Calculated properties

When Ru(CH2CHCHCH)* → Ru* + CH2CHCHCH* on the Ru(0001) surface is calculated with optB88-vdW//rev-vdW-DF2 (remark: the same calculation in rev-vdW-DF2 missed its lab check), the barrier height from the adsorbed reactant to the transition state is 0.60 eV. We ran optB88-vdW//rev-vdW-DF2 on the reaction Mo(N(CH3)2)4* → Mo(CH3NCH2)(N(CH3)2)3* + H* on Mo(110) precovered with 9.1 NH per nm² (1.75 nm² surface supercell) (remark: the same calculation in rev-vdW-DF2 missed its lab check on clean surfaces' barriers; the layer rearranges into a higher form than its reference, and a lower one may exist) and found that its barrier height from the adsorbed reactant to the transition state is 0.56 eV, its ETS relative to the gas-phase reactant is -0.72 eV and its change in apparent activation energy relative to the clean surface, both measured from the gas phase is 2.81 eV.